According to r2SCAN+rVV10, RuCo$_2$Cu in P4/mmm has an average DOS within approximately ±0.4 eV of the Fermi level of 0.534 states/eV per atom, a near-E$_F$ spin polarization of -21.86 % and a largest single-site spin moment (m$_{max}$) of 2.130 Bohr magnetons.
According to revTPSS, Ge$_{\mathrm{i}}^{0}$ in SnGeSi$_4$ in P$\bar{3}$m1 (supercell of 36 atoms) has an average DOS within approximately ±0.4 eV of the Fermi level of 0.149 states/eV per atom.
According to DFT-PBEsol, Hf$_2$Ta$_2$C$_3$N in Pmmm has an average DOS within approximately ±0.4 eV of the Fermi level of 0.236 states/eV per atom.
According to DFT-PBEsol, O$_{\mathrm{N}}$ (site 1 of 3) in HfZrCN in P3m1 (site fraction 1/9) has an average DOS within approximately ±0.4 eV of the Fermi level of 0.240 states/eV per atom.
According to HISS, Mg$_5$Rh$_6$Sn in Cmmm has an average DOS within approximately ±0.4 eV of the Fermi level of 0.297 states/eV per atom.
According to DFT-PBEsol, V$_{\mathrm{Ag}}^{0}$ (next to 10 Ag and 2 Ga) in Ag$_8$Ga in I4/mmm (supercell of 27 atoms) has an average DOS within approximately ±0.4 eV of the Fermi level of 0.296 states/eV per atom.
At the DFT (LDA) level, Ge$_{\mathrm{Ti}}^{0}$ (8-fold site) in ordered Zr$_{2.5}$Ti$_{2.5}$Ge$_3$ in Amm2 (supercell of 32 atoms) shows an average DOS within approximately ±0.4 eV of the Fermi level of 0.659 states/eV per atom.
According to vdW-DF2, a neutral N interstitial in SrMg11Ni in P-1 (26-atom cell) has an average DOS within approximately ±0.4 eV of the Fermi level of 0.505 states/eV per atom.
According to DFT (LDA), Y$_8$SiBi$_3$Te$_4$ in R$\bar{3}$m has an average DOS within approximately ±0.4 eV of the Fermi level of 0.368 states/eV per atom.
At the DFT-PBEsol level, Ti2Au2AlIn in Amm2 (remark: doubtful: the average over energy may be far from the value at the Fermi level itself, and can even change the other way) shows an average DOS within approximately ±0.4 eV of the Fermi level of 0.870 states/eV per atom.
According to mBEEF, Mn$_{\mathrm{Ta}}$ in TaCo$_2$ in Fd$\bar{3}$m (x_Mn = 12.5%) has an average DOS within approximately ±0.4 eV of the Fermi level of 0.895 states/eV per atom, a near-E$_F$ spin polarization of 0.21 %, a total spin moment m$_s$ of the cell of 24.45 Bohr magnetons and a largest single-site spin moment (m$_{max}$) of 3.614 Bohr magnetons.
According to HISS, FePdSb$_4$ in P2$_1$/c has an average DOS within approximately ±0.4 eV of the Fermi level of 0.254 states/eV per atom.
According to DFT-PBEsol, Ti$_{\mathrm{Ga}}^{0}$ in HfTiZnGa in I$\bar{4}$m2 (supercell of 32 atoms) has an average DOS within approximately ±0.4 eV of the Fermi level of 0.853 states/eV per atom.
According to DFT-PBEsol, Nb$_2$CuSn in P4/mmm has an average DOS within approximately ±0.4 eV of the Fermi level of 0.487 states/eV per atom.
At the DFT (LDA) level, ordered Cs$_{0.5}$Rb$_{0.5}$Hg in P$\bar{1}$ shows an average DOS within approximately ±0.4 eV of the Fermi level of 0.624 states/eV per atom.
According to HISS, Fe$_5$Pt$_4$Pd in P2/m has an average DOS within approximately ±0.4 eV of the Fermi level of 0.247 states/eV per atom, a near-E$_F$ spin polarization of -37.36 % and a largest single-site spin moment (m$_{max}$) of 3.562 Bohr magnetons.